ωB97M-V/SMD//B3LYP-D4 run on transition state in the aqueous cleavage of the Si-H bond of SiH2(GeH3)-H (a cluster model of SiGe) by HF with H3O⁺, 3 further explicit waters, etchant at 1 mol/L, its parts already together, direct path with no adduct; at this point: Si-F forms, Si-H breaks and 3 H transfers finished: Wiberg bond index of the Si–H bond to the leaving group = 0.46, IAO atomic charge at the Si centre = 0.72 e, q_IAO(leaving H) = -0.26 e, Wiberg bond index (WBI) for the incipient Si–F bond = 0.36
ωB97M-V/SMD//B3LYP-D4 run on the third transition state in the aqueous cleavage of the Si-H bond of Si(SiH3)2(OH)-H (a cluster model of silicon) by water (helped by H3PO4), 3 further explicit waters, etchant at 1 mol/L, associative path; at this point: Si-H breaks and H transfer finished: Wiberg bond index of the Si–H bond to the leaving group = 0.39, IAO atomic charge at the Si centre = 0.94 e, q_IAO(leaving H) = -0.31 e
ωB97M-V/SMD//B3LYP-D4 run on the intermediate in the aqueous cleavage of the Si-H bond of Si(OSiH3)2(SiH3)-H (a cluster model of silicon's native oxide) by NH2O⁻, 3 further explicit waters, etchant at 1 mol/L, associative path; at this point: adduct finished: Wiberg bond index of the Si–H bond to the leaving group = 0.83, IAO atomic charge at the Si centre = 1.21 e, q_IAO(leaving H) = -0.23 e